{"compound": "Zr2Sn", "space_group": "I4/mmm, no. 139", "method": "HISS", "calculated bandgap energy [eV]": 0.00}
{"compound": "ordered InPSTe2.5Se0.5", "space_group": "P1, no. 1", "method": "DFT (LDA)", "calculated bandgap energy [eV]": 0.65}
{"compound": "BeTa", "space_group": "Cmcm, no. 63", "system": "cell parameters taken from BeZr", "method": "v2-sregTM", "density of states within about 0.2 eV of the Fermi energy [states/eV per atom]": 0.710, "mean magnitude of the group velocity on the Fermi surface [10⁵ m/s]": 4.381}
{"compound": "K3Sc3Te5Se", "space_group": "Cm, no. 8", "method": "r²SCAN+D3(BJ)-ATM", "direction-averaged hole mass m_h (harmonic mean) [mₑ]": 0.337}
{"compound": "4H-SiC", "space_group": "P6_3mc, no. 186", "system": "shear strain of +1.5% between the [0001] and [1-100] directions", "method": "HSE06+BSE", "n(589 nm) with excitonic effects": 2.660, "measured": "unstrained SiC (4H, P63mc): refractive index = 2.7 (298 K)"}
{"compound": "ordered Ga0.4Al0.6Bi", "space_group": "I-4m2, no. 119", "system": "cell parameters taken from Ga2Al3Sb5", "method": "DFT-PBEsol", "calculated bandgap energy [eV]": 0.00}
{"compound": "GeSbTe3", "space_group": "R-3, no. 148", "method": "DFT (LDA)", "average volume per atom [A^3/atom]": 30.1}
{"compound": "AgMg5", "space_group": "P-62m, no. 189", "method": "rVV10", "ΔE_f [eV/atom]": -0.07}
{"compound": "Al2InSe2S2", "space_group": "Cm, no. 8", "method": "DFT (r2SCAN)", "ΔE_f [eV/atom]": -0.80}
{"compound": "Gd3YIr6Ga2", "space_group": "R3m, no. 160", "method": "DFT (r2SCAN)", "density of states within about 0.4 eV of the Fermi energy [states/eV per atom]": 0.571, "spin polarisation near the Fermi level [%]": 5.84, "Γ-point frequency of the computational cell's topmost phonon branch [cm^-1]": 265.9, "maximum local spin moment [Bohr magnetons]": 7.124, "alloy formation enthalpy from the R-3m parent compounds Y2Ir3Ga and Gd2Ir3Ga [meV per atom]": 1.151}
{"compound": "Bi4SOSe2Cl4", "space_group": "Cm, no. 8", "system": "+1.5% strain applied along the [001] axis", "method": "DD-RSH-CAM", "calculated bandgap energy [eV]": 2.34}
{"compound": "IBr", "space_group": "Cmcm", "system": "on the lattice of ICl", "method": "MVS", "calculated lowest direct band-gap energy E_dir [eV]": 2.304}
{"compound": "MoCr2Al", "space_group": "Fm-3m", "method": "DFT (r2SCAN)", "remark": "doubtful", "density ρ [g/cm³]": 6.872, "average nearest-neighbor distance [angstrom]": 2.611, "a [angstrom]": 6.031, "average distance from the Cr site to its 8 nearest neighbors [angstrom]": 2.611}
{"compound": "ordered PtSe0.75S1.25", "space_group": "P3m1, no. 156", "method": "optB88-vdW", "average volume per atom [A^3/atom]": 20.3}
{"compound": "Al2GeS", "space_group": "I-42d, no. 122", "system": "(110) plane strained biaxially by -1.5%", "method": "PBE0+SOC", "calculated lowest direct band-gap energy E_dir [eV]": 2.642, "E_strain [meV per atom]": 4.625, "mean biaxial stress (tension positive) [GPa]": -2.278}
{"compound": "ordered In0.5Al0.5P0.25As0.75", "space_group": "P-4m2, no. 115", "system": "(110) plane strained biaxially by +2%", "method": "HSE12", "lowest zone-centre optic mode frequency (negative when imaginary) [cm^-1]": 62.16}
{"compound": "Mg3STe2", "space_group": "Imm2, no. 44", "method": "BEEF-vdW", "ΔE_f [eV/atom]": -1.07}
{"compound": "In4BAs4Sb", "space_group": "R3m", "method": "DFT-PBEsol", "Debye temperature Θ_D from the average sound velocity [K]": 221.2}
{"compound": "MoTiSiGe3", "space_group": "C2, no. 5", "method": "DFT (r2SCAN)", "ΔE_f [eV/atom]": -0.26}
{"compound": "Hg2Cd4S3Se3", "space_group": "P3m1", "method": "SOGGA", "bulk elastic modulus [GPa]": 57}
{"compound": "Rh5Pb3", "space_group": "Cmmm, no. 65", "method": "PBEsol+DMFT", "largest persistent d-electron local moment in the paramagnet [Bohr magnetons]": 0.154, "maximum equal-time d-shell moment [Bohr magnetons]": 1.205, "quasiparticle mass enhancement": 1.238}
{"compound": "FeNi4", "space_group": "Immm, no. 71", "method": "PET-OMat-S (machine-learned potential)", "average volume per atom [A^3/atom]": 10.9}
{"compound": "BeCd2HgSe4", "space_group": "Pmm2, no. 25", "method": "DFT-PBEsol", "effective mass of electrons [mₑ]": 0.06}
{"compound": "AgGaAl5", "space_group": "P4/mmm, no. 123", "method": "DFT-PBEsol", "ΔE_f [eV/atom]": 0.05}
{"compound": "TiPdGe", "space_group": "P-62m, no. 189", "method": "rev-vdW-DF2", "calculated bandgap energy [eV]": 0.00}
{"compound": "Fe3GaSi2", "space_group": "P6/mmm, no. 191", "system": "(0001) plane strained biaxially by +0.8%", "method": "PET-OMat-S (machine-learned potential)", "average volume per atom [A^3/atom]": 13.7}
{"compound": "ordered Sc0.5In0.5N", "space_group": "R3m, no. 160", "method": "vdW-DF-cx", "effective mass of electrons [mₑ]": 0.21}
{"compound": "Ge3S5Se", "space_group": "Cm", "system": "+2% biaxial strain in the (001) plane", "method": "r²SCAN+rVV10", "remark": "without LO-TO splitting", "maximum zone-center phonon frequency (no LO-TO splitting) [cm^-1]": 383}
{"compound": "BaSr2Ga", "space_group": "P4mm, no. 99", "method": "DFT (r2SCAN)", "electrical resistivity at 300 K [μΩ·cm]": 49.5}
{"compound": "ZnSi", "space_group": "P2_1/m, no. 11", "method": "DFT-PBEsol", "average volume per atom [A^3/atom]": 17.4}
{"compound": "YScInN3", "space_group": "P2/m", "method": "DFT-PBEsol", "ΔE_f [eV/atom]": -1.20}
{"compound": "Y3InN", "space_group": "Pm-3m, no. 221", "method": "DFT-PBEsol", "electrical resistivity at 300 K [μΩ·cm]": 22.7}